Compound & Space group & Method & Remark & Result \\
\hline
TaGaAs & P4/nmm & r2SCAN+SOC & - & mean density of states in a window of roughly ±0.2 eV centred on E$_{F}$ 0.351 states/eV per atom \\
orthorhombic HfIrPtNi & Pmmm & r2SCAN & doubtful: the cells may be in different spin or electronic states, so their differences needn't come from the stated change & mean density of states in a window of roughly ±0.2 eV centred on E$_{F}$ 0.421 states/eV per atom; average Fermi velocity 3.962 10⁵ m/s \\